Al1 Ga1 In1 O6 Sc1 (R3), 1 + 1 superlattice
functional: GW (G0W0@PBE)
calculated energy gap: 4.77 eV